Relaxed structures from a DFT study of these cases:
- a regular C-C bond with added F near the interface of SiO2 on the polar faces of 4H-SiC (model 4)
- a regular C-C bond near the interface of SiO2 on the polar faces of 4H-SiC (model 4)

They can include metastable forms and reference structures, such as a clean host or a free molecule. Learned potentials proposed many of the starting structures, and made any amorphous part.

A periodic cell (C92FH8O62Si118, net moment 1 μB), relaxed in r2SCAN:
281
Lattice="11.0972 0 0 -0.4268 11.089 0 -0.2095 -0.4619 25.8273" pbc="T T T"
C 8.883 4.112 0.647
C 10.211 9.206 0.552
C 1.643 0.385 0.707
C 9.735 1.115 0.717
C 6.711 1.91 0.687
C 0.76 3.322 0.708
C 7.174 9.957 0.684
C 4.179 10.658 0.739
C 3.767 2.567 0.827
C 5.919 4.709 0.809
C 2.944 5.526 0.775
C -0.047 6.271 0.758
C 8.043 7.025 0.79
C 5.068 7.729 0.824
C 2.18 8.553 0.761
Si 6.313 0.145 1.254
Si 0.349 1.6 1.34
Si 8.448 2.364 1.297
Si 10.592 4.561 1.339
Si 1.677 6.78 1.301
Si 9.767 7.513 1.306
Si 0.802 9.739 1.307
Si 8.918 10.451 1.256
Si 3.346 0.834 1.372
Si 2.477 3.81 1.352
Si 7.626 5.297 1.371
Si 4.642 5.999 1.36
Si 6.768 8.231 1.381
Si 5.443 3.049 1.513
Si 3.839 8.964 1.511
C 6.346 0.122 3.195
C 0.36 1.592 3.231
C 8.468 2.342 3.211
C 10.6 4.551 3.234
C 1.659 6.784 3.217
C 9.761 7.518 3.216
C 0.792 9.719 3.212
C 8.909 10.455 3.181
C 3.351 0.839 3.263
C 5.474 3.053 3.348
C 2.487 3.806 3.253
C 7.621 5.288 3.262
C 4.652 6.011 3.263
C 6.772 8.25 3.265
C 3.806 8.979 3.345
Si 9.747 1.097 3.838
Si -0.057 6.285 3.845
Si 10.18 9.232 3.846
Si 7.199 9.98 3.845
Si 1.638 0.355 3.862
Si 6.776 1.827 3.883
Si 3.756 2.567 3.907
Si 0.779 3.318 3.866
Si 8.9 4.055 3.871
Si 5.922 4.792 3.908
Si 2.928 5.536 3.861
Si 8.059 7.018 3.871
Si 5.082 7.736 3.912
Si 2.072 8.492 3.879
Si 4.225 10.72 3.891
C 9.746 1.097 5.74
C 2.925 5.537 5.75
C -0.064 6.277 5.739
C 10.177 9.236 5.741
C 7.195 9.979 5.746
C 1.64 0.358 5.752
C 6.775 1.831 5.773
C 3.77 2.571 5.781
C 0.78 3.314 5.752
C 8.9 4.05 5.76
C 5.921 4.793 5.783
C 8.05 7.014 5.76
C 5.069 7.748 5.785
C 2.066 8.495 5.762
C 4.218 10.717 5.774
Si 8.049 0.604 6.401
Si 5.065 1.345 6.41
Si 2.059 2.088 6.391
Si 10.175 2.818 6.394
Si 7.199 3.558 6.408
Si 4.204 4.302 6.388
Si 1.214 5.041 6.373
Si 9.328 5.777 6.384
Si 6.343 6.517 6.407
Si 3.352 7.26 6.389
Si 0.357 8.002 6.383
Si 8.47 8.744 6.382
Si 5.494 9.481 6.403
Si 2.502 10.222 6.389
Si 10.6 10.96 6.38
C 11.028 -0.121 8.275
C 8.044 0.605 8.301
C 5.064 1.341 8.305
C 2.062 2.097 8.278
C 10.174 2.817 8.3
C 7.199 3.558 8.307
C 4.207 4.297 8.269
C 1.213 5.041 8.26
C 9.321 5.776 8.278
C 6.329 6.517 8.292
C 3.35 7.259 8.277
C 0.354 8.004 8.278
C 8.464 8.743 8.278
C 5.49 9.482 8.305
C 2.501 10.224 8.282
Si 1.645 0.375 8.889
Si 9.743 1.091 8.938
Si 6.769 1.837 8.94
Si 3.776 2.576 8.893
Si 0.782 3.329 8.913
Si 8.907 4.055 8.935
Si 5.907 4.788 8.91
Si 2.925 5.523 8.879
Si -0.066 6.266 8.887
Si 8.034 7.011 8.894
Si 5.052 7.757 8.919
Si 2.072 8.493 8.892
Si 10.169 9.246 8.894
Si 7.198 9.975 8.937
Si 4.205 10.706 8.936
C 2.928 5.51 10.748
C 1.647 0.387 10.761
C 9.733 1.089 10.845
C 6.767 1.839 10.841
C 3.778 2.57 10.766
C 0.779 3.336 10.813
C 8.91 4.06 10.842
C 5.898 4.783 10.796
C -0.062 6.265 10.762
C 8.026 7.01 10.765
C 5.047 7.76 10.815
C 2.07 8.488 10.769
C 10.172 9.252 10.774
C 7.197 9.978 10.842
C 4.201 10.7 10.847
Si 9.751 7.508 11.334
Si 3.35 0.871 11.426
Si 0.351 1.602 11.412
Si 5.46 3.057 11.437
Si 2.509 3.787 11.406
Si 7.601 5.284 11.421
Si 4.614 6.024 11.4
Si 1.655 6.743 11.36
Si 6.766 8.251 11.437
Si 0.798 9.747 11.357
Si 6.341 0.115 11.488
Si 8.47 2.342 11.495
Si 10.614 4.579 11.498
Si 3.748 8.969 11.48
Si 8.903 10.443 11.521
C 1.693 6.683 13.205
C 9.744 7.505 13.151
C 0.842 9.793 13.195
C 0.332 1.607 13.266
C 2.64 3.647 13.333
C 7.558 5.269 13.305
C 4.592 6.029 13.272
C 6.773 8.247 13.329
C 6.336 0.119 13.39
C 3.388 1.044 13.374
C 8.442 2.357 13.418
C 5.274 3.004 13.381
C 3.724 8.971 13.444
C 10.645 4.6 13.505
C 3.765 2.57 13.627
C 8.911 10.414 13.551
Si 8.091 7.013 13.829
Si 1.637 0.41 13.874
Si 5.8 4.777 13.907
Si 2.932 5.454 13.895
Si -0.005 6.473 13.946
Si 5.081 7.711 13.934
Si 1.896 8.421 13.932
Si 10.344 9.102 13.947
Si 9.76 1.11 14.011
Si 6.712 1.856 14.026
Si 0.848 3.269 13.97
Si 8.854 4.108 14.033
Si 4.179 10.743 13.98
Si 7.129 9.941 14.083
C 0.377 8.012 15.157
O 8.425 6.979 15.44
O 1.404 0.384 15.506
H 3.622 2.341 15.526
O 5.642 4.906 15.534
O 2.811 5.411 15.527
O 5.369 7.511 15.546
O 10.017 1.234 15.642
O 0.867 3.002 15.607
O 4.226 10.59 15.608
O 6.893 1.943 15.652
O 8.597 4.351 15.658
O 6.764 9.895 15.716
Si 0.443 1.525 16.183
H 0.381 8.074 16.238
F 3.516 1.967 16.388
Si 8.446 5.748 16.502
Si 5.6 6.217 16.514
Si 5.429 10.225 16.631
Si 2.888 5.516 17.143
Si 6.714 1.878 17.26
O 7.033 6.031 17.304
O 9.774 5.75 17.409
O 1.43 6.132 17.528
O 4.293 6.302 17.47
O 6.143 0.411 17.571
O 5.654 3.01 17.677
O 0.542 1.454 17.767
O 4.893 9.187 17.777
O 3.188 4.171 17.986
O 8.047 1.949 18.203
Si -0.034 6.224 18.242
O -0.373 7.775 18.591
Si 4.481 3.473 18.686
Si 0.238 0.89 19.243
O 10.496 10.395 19.171
Si 4.582 9.615 19.323
O 3.917 -0.29 19.465
O 3.808 2.258 19.459
O 0.052 5.243 19.549
Si -0.02 8.961 19.634
O 10.124 1.799 19.836
Si 8.5 1.963 19.775
O 5.328 4.365 19.769
O 1.583 8.999 19.758
O 5.954 10.021 20.017
O 1.599 0.966 20.117
Si 3.218 0.971 20.179
O 2.26 6.465 20.23
O 4.038 8.357 20.198
O 7.89 3.375 20.343
Si 2.534 8.018 20.624
O 7.973 0.762 20.747
Si 1.095 5.45 20.753
Si 6.428 3.89 20.872
O 8.247 9.263 20.936
O 10.583 8.499 21.11
Si 7.071 10.348 21.093
O 1.819 4.149 21.399
O 5.82 2.583 21.603
O 8.586 6.744 21.734
O 3.651 1.081 21.752
Si 9.154 8.259 21.804
O 6.566 5.118 21.911
O 0.401 6.172 22.028
O 2.149 8.209 22.204
Si 4.577 2.154 22.518
O 6.559 10.072 22.611
Si 7.505 6.102 22.764
Si 2.452 4.367 22.897
O 3.794 3.506 22.953
Si 1.392 7.019 23.026
O 2.617 5.948 23.301
O 6.644 7.374 23.384
O 9.181 8.565 23.411
Si 6.253 8.942 23.736
O 5.202 1.532 23.89
O 8.259 5.181 23.91
O 7.653 2.55 24.048
O 4.644 9.025 23.951
O 2.972 -0.35 24.14
O 1 1.428 24.107
O 10.122 3.243 24.093
O 1.475 3.923 24.081
O -0.018 10.056 24.073
O 0.329 7.463 24.17
Si 10.374 8.676 24.513
Si 8.657 3.726 24.582
Si 1.475 -0.001 24.677
Si 0.476 2.841 24.688
Si 6.271 2.272 24.859
Si 3.468 9.62 24.873
O 7.041 9.464 25.058
O 5.739 3.832 25.218
O 2.453 8.323 25.199
H 9.53 0.663 25.444
H 2.771 5.074 25.512
H -0.26 5.793 25.491
H 7.793 6.564 25.527
H 3.624 2.118 25.56
H 4.801 7.273 25.558

A periodic cell (C92FH8O62Si118, charge -1), relaxed in r2SCAN:
281
Lattice="11.0972 0 0 -0.4268 11.089 0 -0.2095 -0.4619 25.8273" pbc="T T T"
C 10.208 9.213 0.525
C 8.883 4.099 0.632
C 1.647 0.387 0.693
C 9.734 1.109 0.709
C 6.707 1.898 0.69
C 0.766 3.327 0.688
C -0.045 6.275 0.732
C 7.176 9.941 0.743
C 4.177 10.651 0.743
C 3.769 2.565 0.822
C 5.921 4.703 0.804
C 2.947 5.525 0.766
C 8.041 7.021 0.783
C 5.072 7.724 0.833
C 2.174 8.545 0.768
Si 6.311 0.137 1.268
Si 0.35 1.602 1.323
Si 8.448 2.356 1.29
Si 2.48 3.808 1.342
Si 10.592 4.562 1.317
Si 1.676 6.775 1.294
Si 9.768 7.516 1.282
Si 0.797 9.739 1.292
Si 8.924 10.449 1.266
Si 3.348 0.832 1.367
Si 7.63 5.29 1.357
Si 4.644 5.993 1.357
Si 6.769 8.218 1.409
Si 5.445 3.045 1.512
Si 3.837 8.956 1.515
C 6.348 0.117 3.198
C 0.365 1.592 3.213
C 8.472 2.337 3.201
C 2.491 3.805 3.239
C 10.603 4.551 3.212
C 7.627 5.283 3.247
C 1.661 6.78 3.205
C 9.766 7.517 3.196
C 0.794 9.717 3.197
C 8.917 10.452 3.182
C 3.355 0.837 3.254
C 5.478 3.05 3.341
C 4.655 6.007 3.256
C 6.776 8.239 3.278
C 3.81 8.975 3.344
Si 1.641 0.353 3.849
Si 9.754 1.095 3.829
Si 0.783 3.319 3.849
Si -0.053 6.284 3.83
Si 10.187 9.228 3.839
Si 7.205 9.974 3.845
Si 6.781 1.823 3.877
Si 3.759 2.565 3.896
Si 8.906 4.053 3.855
Si 5.927 4.79 3.898
Si 2.931 5.534 3.853
Si 8.067 7.011 3.864
Si 5.083 7.73 3.913
Si 2.074 8.489 3.87
Si 4.228 10.716 3.888
C 1.646 0.354 5.733
C 9.756 1.093 5.724
C 0.787 3.314 5.73
C 8.909 4.049 5.739
C 2.93 5.537 5.735
C -0.056 6.276 5.722
C 8.061 7.01 5.747
C 2.072 8.493 5.749
C 10.187 9.23 5.728
C 7.204 9.974 5.737
C 6.782 1.829 5.758
C 3.775 2.57 5.763
C 5.927 4.794 5.767
C 5.074 7.746 5.778
C 4.223 10.714 5.763
Si 8.058 0.6 6.388
Si 5.07 1.343 6.394
Si 2.063 2.084 6.37
Si 10.183 2.816 6.374
Si 7.208 3.558 6.388
Si 4.209 4.302 6.372
Si 1.22 5.041 6.359
Si 9.338 5.775 6.37
Si 6.352 6.519 6.396
Si 3.358 7.259 6.384
Si 0.367 7.999 6.375
Si 8.482 8.74 6.373
Si 5.502 9.479 6.397
Si 2.508 10.219 6.378
Si 10.61 10.954 6.367
C 2.066 2.09 8.246
C 4.212 4.298 8.243
C 1.221 5.041 8.242
C -0.055 -0.132 8.256
C 8.056 0.6 8.278
C 5.071 1.34 8.278
C 10.184 2.813 8.268
C 7.208 3.561 8.275
C 9.334 5.776 8.256
C 6.34 6.526 8.272
C 3.361 7.26 8.268
C 0.371 8.002 8.266
C 8.48 8.739 8.263
C 5.501 9.483 8.291
C 2.512 10.221 8.265
Si 1.656 0.37 8.878
Si 9.76 1.085 8.908
Si 6.778 1.837 8.905
Si 3.777 2.573 8.862
Si 0.792 3.324 8.888
Si 8.919 4.054 8.905
Si 5.915 4.796 8.878
Si 2.933 5.524 8.869
Si -0.056 6.269 8.879
Si 8.048 7.01 8.883
Si 5.064 7.761 8.918
Si 2.087 8.495 8.893
Si 10.185 9.237 8.891
Si 7.213 9.968 8.925
Si 4.214 10.706 8.923
C 1.665 0.382 10.745
C 3.773 2.567 10.718
C 5.903 4.799 10.74
C 2.936 5.514 10.731
C -0.05 6.273 10.747
C 8.041 7.002 10.744
C 9.759 1.078 10.797
C 6.774 1.844 10.787
C 0.794 3.33 10.771
C 8.928 4.058 10.793
C 5.061 7.77 10.813
C 2.092 8.496 10.771
C 10.191 9.236 10.769
C 7.216 9.965 10.821
C 4.214 10.705 10.824
Si 6.359 0.113 11.439
Si 3.369 0.877 11.42
Si 0.372 1.6 11.386
Si 8.495 2.33 11.42
Si 5.446 3.081 11.357
Si 2.518 3.784 11.385
Si 7.607 5.275 11.387
Si 4.624 6.032 11.387
Si 1.668 6.75 11.354
Si 9.748 7.495 11.357
Si 6.79 8.23 11.446
Si 0.814 9.748 11.362
Si 10.641 4.577 11.456
Si 3.769 8.988 11.498
Si 8.926 10.437 11.491
C 0.358 1.605 13.239
C 5.275 3.052 13.224
C 7.564 5.226 13.243
C 1.705 6.705 13.194
C 9.729 7.483 13.185
C 0.855 9.797 13.203
C 6.376 0.13 13.328
C 3.409 1.037 13.342
C 8.477 2.329 13.311
C 2.629 3.668 13.28
C 4.604 6.048 13.255
C 6.808 8.213 13.334
C 10.682 4.596 13.412
C 3.754 9.015 13.499
C 8.946 10.408 13.486
C 3.782 2.593 13.727
Si 6.7 1.921 13.78
Si 1.67 0.423 13.871
Si 0.86 3.283 13.93
Si 8.904 4.08 13.912
Si 5.817 4.779 13.869
Si 2.939 5.459 13.861
Si 0.002 6.463 13.938
Si 1.913 8.43 13.944
Si 10.351 9.088 13.935
Si 9.778 1.098 13.952
Si 8.094 6.908 13.951
Si 5.104 7.729 13.952
Si 7.183 9.926 14.009
Si 4.239 10.809 14.008
H 3.817 2.625 14.819
C 0.389 8.008 15.157
F 6.596 2.338 15.317
O 1.474 0.464 15.522
O 8.813 4.154 15.499
O 5.648 4.921 15.501
O 2.796 5.383 15.485
O 8.329 6.592 15.512
O 4.892 -0.166 15.639
O 10.028 1.203 15.586
O 0.863 3.022 15.577
O 5.352 7.537 15.556
O 6.885 9.86 15.627
Si 0.421 1.555 16.163
H 0.377 8.056 16.239
Si 5.585 6.236 16.514
Si 5.793 10.636 16.571
Si 8.265 5.164 16.712
O 7.048 0.838 17.028
Si 2.853 5.517 17.096
O 6.92 6.009 17.383
O 4.215 6.362 17.415
O 7.767 3.666 17.531
O 9.68 5.553 17.494
O 1.36 6.061 17.463
Si 6.949 2.311 17.745
O 5.33 2.596 17.741
O 0.453 1.494 17.762
O 3.217 4.174 17.928
O 5.223 9.814 17.871
Si -0.116 6.139 18.188
O -0.402 7.725 18.52
Si 4.425 3.454 18.752
O 10.425 10.389 19.088
Si 0.136 0.889 19.228
O 7.398 1.743 19.207
O 3.87 -0.004 19.422
Si 4.644 10 19.373
Si -0.091 8.941 19.539
O 0.123 5.265 19.557
O 3.547 2.548 19.74
O 5.511 4.271 19.695
O 1.513 9.053 19.701
O 10.036 1.777 19.881
O 4.043 8.633 20.047
O 1.473 0.975 20.144
O 2.371 6.573 20.162
Si 3.078 1.122 20.263
Si 8.484 1.955 20.349
O 5.837 10.495 20.321
Si 2.579 8.153 20.519
Si 1.195 5.563 20.698
O 8.039 3.441 20.902
Si 6.447 3.887 20.98
O 10.454 8.527 21.011
O 8.034 9.191 20.956
Si 7.059 10.421 21.34
O 8.247 0.751 21.424
O 1.896 4.276 21.396
O 5.724 2.605 21.657
O 3.52 1.119 21.84
O 8.54 6.715 21.76
Si 9.066 8.248 21.764
O 0.481 6.313 21.946
O 6.416 5.168 21.975
O 2.229 8.307 22.127
Si 4.486 2.18 22.579
Si 7.469 6.064 22.793
O 6.531 10.022 22.798
Si 2.435 4.462 22.924
Si 1.448 7.141 22.97
O 3.727 3.53 23.071
O 2.632 6.042 23.322
O 9.164 8.598 23.366
O 6.645 7.311 23.486
Si 6.234 8.855 23.846
O 5.147 1.525 23.922
O 8.255 5.121 23.895
O 7.627 2.505 24.049
O 1.362 4.047 24.043
O 4.625 8.933 24.012
O 2.963 -0.398 24.129
O 1.13 1.494 24.1
O 10.098 3.139 24.085
O 0.357 7.575 24.096
O -0.083 10.156 24.067
Si 10.356 8.734 24.465
Si 8.647 3.671 24.567
Si 1.486 0.025 24.663
Si 0.487 2.866 24.666
Si 6.247 2.25 24.863
Si 3.459 9.596 24.89
O 7.05 9.381 25.136
O 5.739 3.82 25.216
O 2.451 8.304 25.215
H 9.525 0.65 25.436
H 2.776 5.08 25.503
H -0.246 5.805 25.463
H 7.772 6.572 25.521
H 3.625 2.115 25.557
H 4.808 7.264 25.569

A periodic cell (C92FH8O62Si118, net moment 1 μB), relaxed in r2SCAN:
281
Lattice="11.0972 0 0 -0.4268 11.089 0 -0.2095 -0.4619 25.8273" pbc="T T T"
C 10.208 9.204 0.546
C 8.875 4.115 0.634
C 1.635 0.386 0.704
C 9.729 1.117 0.71
C 6.702 1.91 0.685
C 0.751 3.323 0.704
C 7.168 9.949 0.665
C 4.173 10.658 0.734
C 3.759 2.569 0.821
C 5.915 4.705 0.798
C 2.939 5.528 0.77
C -0.051 6.272 0.754
C 8.039 7.024 0.779
C 5.064 7.728 0.821
C 2.177 8.554 0.758
Si 6.308 0.146 1.242
Si 8.913 10.451 1.241
Si 0.342 1.603 1.334
Si 8.44 2.369 1.284
Si 2.467 3.811 1.343
Si 10.582 4.562 1.328
Si 1.671 6.783 1.296
Si 9.762 7.516 1.298
Si 0.794 9.742 1.299
Si 3.339 0.836 1.363
Si 7.621 5.298 1.36
Si 4.637 5.999 1.352
Si 6.763 8.231 1.373
Si 5.436 3.048 1.506
Si 3.835 8.968 1.506
C 6.347 0.123 3.189
C 0.358 1.595 3.228
C 8.466 2.346 3.205
C 2.485 3.809 3.248
C 10.597 4.554 3.229
C 1.657 6.787 3.214
C 9.759 7.52 3.211
C 0.791 9.721 3.208
C 8.907 10.457 3.174
C 3.35 0.842 3.259
C 5.472 3.056 3.344
C 7.619 5.29 3.256
C 4.651 6.013 3.258
C 6.772 8.252 3.26
C 3.806 8.982 3.343
Si 9.746 1.1 3.832
Si -0.058 6.287 3.84
Si 10.18 9.235 3.841
Si 7.2 9.981 3.84
Si 1.638 0.359 3.858
Si 6.777 1.829 3.876
Si 3.755 2.57 3.903
Si 0.778 3.321 3.861
Si 8.9 4.057 3.865
Si 5.921 4.793 3.904
Si 2.928 5.537 3.857
Si 8.058 7.019 3.866
Si 5.082 7.738 3.908
Si 2.072 8.494 3.877
Si 4.226 10.723 3.887
C 9.747 1.103 5.737
C 2.926 5.543 5.748
C -0.062 6.284 5.737
C 10.179 9.243 5.738
C 7.197 9.985 5.743
C 1.641 0.365 5.75
C 6.776 1.837 5.769
C 3.771 2.577 5.78
C 0.781 3.321 5.75
C 8.901 4.056 5.757
C 5.922 4.799 5.781
C 8.052 7.019 5.758
C 5.071 7.753 5.783
C 2.068 8.502 5.761
C 4.22 10.724 5.772
Si 8.052 0.609 6.401
Si 5.067 1.352 6.41
Si 2.062 2.095 6.392
Si 10.178 2.823 6.393
Si 7.202 3.563 6.407
Si 4.207 4.307 6.389
Si 1.216 5.047 6.373
Si 9.331 5.783 6.382
Si 6.346 6.522 6.407
Si 3.355 7.266 6.39
Si 0.36 8.008 6.382
Si 8.474 8.749 6.38
Si 5.497 9.487 6.403
Si 2.505 10.229 6.388
Si 10.603 10.967 6.378
C -0.064 -0.112 8.275
C 8.049 0.615 8.301
C 5.069 1.351 8.306
C 2.067 2.108 8.28
C 10.179 2.826 8.3
C 7.203 3.568 8.306
C 4.211 4.306 8.271
C 1.217 5.05 8.26
C 9.325 5.785 8.276
C 6.332 6.526 8.292
C 3.354 7.268 8.278
C 0.359 8.013 8.278
C 8.469 8.752 8.277
C 5.495 9.491 8.305
C 2.506 10.234 8.281
Si 1.65 0.386 8.895
Si 9.749 1.102 8.941
Si 6.774 1.848 8.945
Si 3.781 2.588 8.903
Si 0.787 3.34 8.921
Si 8.911 4.066 8.938
Si 5.91 4.797 8.916
Si 2.928 5.534 8.886
Si -0.063 6.276 8.89
Si 8.038 7.021 8.896
Si 5.055 7.767 8.924
Si 2.076 8.505 8.897
Si 10.175 9.258 8.898
Si 7.203 9.985 8.939
Si 4.208 10.716 8.941
C 1.659 0.4 10.764
C 9.745 1.099 10.847
C 6.777 1.851 10.841
C 3.788 2.583 10.775
C 0.789 3.349 10.817
C 8.918 4.073 10.842
C 5.905 4.792 10.798
C 2.934 5.519 10.752
C -0.055 6.276 10.763
C 8.033 7.021 10.764
C 5.053 7.77 10.817
C 2.078 8.502 10.773
C 10.181 9.265 10.776
C 7.207 9.989 10.84
C 4.208 10.711 10.847
Si 9.756 7.523 11.339
Si 3.361 0.89 11.446
Si 0.364 1.617 11.424
Si 2.519 3.798 11.433
Si 7.603 5.297 11.429
Si 4.617 6.034 11.412
Si 1.662 6.758 11.367
Si 6.77 8.264 11.442
Si 0.806 9.766 11.37
Si 6.346 0.13 11.491
Si 8.481 2.356 11.501
Si 5.465 3.067 11.461
Si 10.622 4.592 11.51
Si 3.755 8.984 11.493
Si 8.908 10.458 11.53
C 1.699 6.705 13.205
C 9.752 7.52 13.153
C 0.85 9.814 13.208
C 0.355 1.622 13.275
C 2.635 3.679 13.333
C 7.565 5.284 13.307
C 4.598 6.037 13.277
C 6.782 8.258 13.326
C 6.347 0.133 13.381
C 3.401 1.039 13.359
C 8.471 2.37 13.414
C 5.314 3.019 13.377
C 10.65 4.617 13.512
C 3.736 8.982 13.458
C 8.918 10.428 13.552
C 3.782 2.578 13.805
Si 8.102 7.022 13.839
Si 1.67 0.429 13.897
Si 5.812 4.782 13.928
Si 2.934 5.469 13.918
Si 1.906 8.431 13.946
Si 9.79 1.12 14.026
Si 6.746 1.864 14.035
Si 0.867 3.289 13.992
Si 8.864 4.121 14.044
Si 0.007 6.487 13.957
Si 5.097 7.712 13.951
Si 10.357 9.111 13.958
Si 4.19 10.761 13.992
Si 7.134 9.95 14.091
H 3.763 2.582 14.899
C 0.385 8.025 15.164
O 8.443 6.984 15.44
O 1.481 0.443 15.532
O 5.633 4.91 15.546
O 2.792 5.463 15.535
O 5.398 7.506 15.546
O 10.066 1.227 15.647
O 6.974 1.9 15.642
O 0.883 3.024 15.625
O 4.239 10.667 15.617
O 8.589 4.359 15.657
O 6.751 9.893 15.706
Si 0.479 1.547 16.223
H 0.392 8.078 16.245
Si 8.442 5.756 16.515
Si 5.59 6.217 16.542
Si 5.434 10.262 16.646
Si 2.871 5.544 17.171
Si 6.825 1.874 17.268
F 3.801 2.064 17.305
O 7.035 6.053 17.305
O 9.779 5.754 17.397
O 1.414 6.201 17.523
O 4.273 6.349 17.461
O 6.223 0.415 17.587
O 5.88 3.06 17.726
O 0.542 1.462 17.803
O 4.865 9.219 17.765
O 3.124 4.22 18
O 8.194 1.866 18.165
Si -0.042 6.244 18.247
Si 4.363 3.196 18.449
O -0.42 7.786 18.603
O 10.464 10.402 19.175
Si 0.231 0.892 19.284
Si 4.557 9.637 19.319
O 3.905 -0.263 19.459
O 0.043 5.248 19.538
O 5.222 4.253 19.638
Si -0.048 8.971 19.642
O 3.746 2.338 19.696
Si 8.515 1.955 19.768
O 1.557 8.997 19.752
O 10.143 1.815 19.9
O 5.935 10.016 20.016
O 1.574 0.911 20.177
Si 3.197 0.965 20.234
O 2.246 6.465 20.233
O 4.014 8.37 20.182
O 7.826 3.343 20.272
Si 2.517 8.019 20.613
O 7.987 0.741 20.736
Si 6.317 3.864 20.73
Si 1.084 5.443 20.743
O 8.217 9.229 20.933
O 10.567 8.508 21.122
Si 7.061 10.34 21.08
O 1.777 4.138 21.407
O 5.818 2.582 21.617
O 8.58 6.718 21.715
O 3.651 0.988 21.815
O 6.519 5.116 21.782
Si 9.134 8.234 21.795
O 0.383 6.173 22.017
O 2.14 8.208 22.201
Si 4.568 2.129 22.495
O 6.553 10.066 22.607
Si 7.446 6.06 22.678
Si 2.441 4.351 22.884
O 3.763 3.466 22.956
Si 1.384 7.009 23.006
O 2.606 5.936 23.29
O 6.616 7.351 23.335
O 9.166 8.538 23.409
Si 6.244 8.917 23.707
O 5.187 1.523 23.894
O 8.182 5.146 23.859
O 4.638 9.015 23.951
O 2.954 -0.359 24.148
O 0.975 1.426 24.108
O 7.657 2.51 24.061
O 10.111 3.262 24.088
O 1.471 3.927 24.092
O -0.038 10.053 24.074
O 0.336 7.46 24.169
Si 10.367 8.662 24.494
Si 8.631 3.724 24.551
Si 1.458 -0.003 24.667
Si 0.464 2.848 24.676
Si 6.258 2.26 24.843
Si 3.462 9.616 24.862
O 7.034 9.423 25.046
O 5.739 3.827 25.215
O 2.454 8.317 25.206
H 9.528 0.668 25.437
H 2.762 5.077 25.506
H -0.26 5.797 25.486
H 7.79 6.559 25.513
H 3.619 2.12 25.555
H 4.798 7.276 25.555
